Calculated properties

Q: What does MACE-MPA-0 (machine-learned potential) give for Ca3Ni2Ga3 in C2/m?
A: The bulk modulus K is 42 GPa.